Calculated properties

Calculations on cubic Co1 Ga1 Ru1 V1 in F-43m, No. 216 with MS-B86bl (remark: doubtful: it includes the strain energy of another functional's geometry) yield a formation energy of -0.44 eV per atom.